DFT results

[transition-state theory on r2SCAN+rVV10] non-crystalline SiO2, one HCl molecule, at one cell's bottleneck, in a ring of 9 Si and 9 O atoms, centred 2.05 Å from the nearest atom of the undisturbed glass, closest contact H to O 1.70 Å (remark: not checked against measurements; a learned potential made the glass; uncertain by an order of magnitude or more; a real film may be far more permeable): log10 permeability coefficient (mol m⁻¹ s⁻¹ Pa⁻¹) for that cell at 200 °C, dilute gas = -29.4, log10 permeability coefficient (mol m⁻¹ s⁻¹ Pa⁻¹) for that cell at 400 °C, dilute gas = -25.3, log10 permeability coefficient (mol m⁻¹ s⁻¹ Pa⁻¹) for that cell at 900 °C, dilute gas = -20.9